formula; space group; functional; remark; result
gadolinium hydride (GdH2); Fm-3m, cubic; DFT (r2SCAN); -; "free-carrier plasma frequency 3.63 eV; RMS Fermi velocity 5.10 ×10⁵ m/s; λ × ρ0 19.6 ×10⁻¹⁶ Ω m²"
francium yttrium fluoride (FrY2F7); Cmmm, orthorhombic; DFT (r2SCAN); -; "hole eff. mass (b direction) 3.3 mₑ; effective hole mass parallel to a 4.3 mₑ; effective hole mass along the crystallographic c axis 4.8 mₑ"
Sc8O3N5; R-3m; DFT (r2SCAN); -; "reflectivity (450 nm) 6 %; reflectivity (550 nm) 20 %; reflectivity (633 nm) 68 %; reflectivity (650 nm) 71 %"
cobalt protactinium oxide (Co2PaO6); P-31m, trigonal; r2SCAN+U; -; "O 2p electron count per atom (filled states) 4.7; centroid of the occupied O 2p PDOS (E_VBM = 0) -3.13 eV"
intermetallic Pt2Cu3Zn4; C2/m, monoclinic; DFT (r2SCAN); -; "Pt 5d electron count per atom (filled states) 9.4; DOS-weighted average of E − EF over occupied Pt 5d states -3.60 eV; Cu 3d electron count per atom (filled states) 9.8; DOS-weighted average of E − EF over occupied Cu 3d states -3.11 eV; Zn 3d electron count per atom (filled states) 10; DOS-weighted average of E − EF over occupied Zn 3d states -7.67 eV"
barium neodymium titanium oxide (BaNd2Ti3O10); Cmcm, orthorhombic; r2SCAN shifted to the HSE06 gap; 4f levels left out; "direct-transition absorption onset at α = 1 × 10⁴ cm⁻¹ 4.21 eV; calculated energy difference ΔE (absorption onset minus band gap) 0.68 eV; direct-transition absorption onset at α = 10 × 10⁴ cm⁻¹ 4.88 eV; α_dir(589 nm) 0.00 per μm; photovoltaic efficiency limit of a 0.5 μm film from direct optical transitions 0.1 %"
C13H10O3; P-1, triclinic; r2SCAN+rVV10; -; "average Bader charge of C 0.23 e; average Bader charge of H 0.06 e; average Bader charge of O -1.18 e"
intermetallic Fe3Co; C2/m, monoclinic; DFT (r2SCAN); -; "average Bader charge of Fe 0.06 e; average Bader charge of Co -0.19 e"
CaY2Au3In3; Amm2; DFT (r2SCAN); -; product of resistivity and electron mean free path along the least favourable axis 36.0 ×10⁻¹⁶ Ω m²
nickel tin antimonide (Ni3Sn5Sb); P2/m, monoclinic; DFT (r2SCAN); -; "Ni 3d contribution to N(EF) in states per eV per Ni atom 0.27; Sn 5s contribution to N(EF) in states per eV per Sn atom 0.055; Sn 5p contribution to N(EF) in states per eV per Sn atom 0.40; Sb 5s contribution to N(EF) in states per eV per Sb atom 0.045; Sb 5p contribution to N(EF) in states per eV per Sb atom 0.40"
yttrium palladium sulfide (Y2PdS); Cmcm, orthorhombic; DFT (r2SCAN); -; "absorption cross section per particle volume (C_abs/V) for a small sphere immersed in water, 400 to 700 nm 25 μm²/μm³; absorption cross section per particle volume (C_abs/V) for a small sphere immersed in water, 700 to 1350 nm 9.5 μm²/μm³"
C2H5NS; P2_1/c, monoclinic; r2SCAN+rVV10; -; "hole eff. mass (b direction) 6.8 mₑ; effective hole mass parallel to a 7.4 mₑ; hole effective mass perpendicular to the ab plane 24 mₑ"